## Al3Sb (I4/mmm)
PBE results
density of states at the Fermi level: 0.486 states/eV per atom
Fermi-surface average of v_F: 11.71 10⁵ m/s

## LiMnSeTe (#8), uniaxial strain ε = -1.5% along [100]
PBEsol results
remark: doubtful
strain energy per atom: 0.734 meV per atom